DFT results

Compound & Case & Functional & Remark & (0/−) acceptor level below the conduction band [eV] & (0/−) acceptor level above the valence band [eV] \\
\hline
nitrogen substituting for oxygen in amorphous InGaZnO₄ with a low density of 4.75 g/cm³ & site: O, original bonds: O–Ga 1.86 Å, O–Ga 1.89 Å, O–In 2.23 Å & HSE06 (relaxed in HSE06) & a learned potential made the glass; not checked against measurements, and a related check on crystals missed; one site in one model & 1.29 & 1.43 \\